{"compound": "amorphous SiO₂ film surface with an areal OH density of 4.1/nm²", "system": "reaction [C6H4N3]* + HfCl4 → Cl* + [C6H4N3]HfCl3 at a full inhibitor layer of benzotriazole (bound by benzotriazole + OH* → C6H4N3* + H2O; 2.1 per nm²), surface cell area 1.45 nm²", "method": "ωB97M-V//r²SCAN+rVV10", "remark": "not checked against measurements; an unconfirmed saddle; one patch of a glass that a learned potential made; the slab has a lower form", "ΔE_TS (vs. separated reactants) [eV]": 0.21, "activation barrier from the adsorbed state [eV]": 1.43}
{"compound": "a-Si₃N₄ with an areal density of 4.3 per nm² for NH₂ and 4.3 per nm² for NH", "system": "reaction N-H* + MoO2Cl2 → N-MoO2Cl* + HCl at a full inhibitor layer of butylamine (bound by BuNH2 → C4H11N*; 1.7 per nm²), less one molecule per cell,, surface cell area 1.16 nm²", "method": "optB88-vdW//r²SCAN+rVV10", "remark": "not checked against measurements; from a constrained structure, not a true saddle; its edge-sharing tetrahedra may be unusually reactive; one patch of a glass that a learned potential made; the products lie above the transition state; the slab has a lower form", "ΔE_TS (vs. separated reactants) [eV]": -1.11}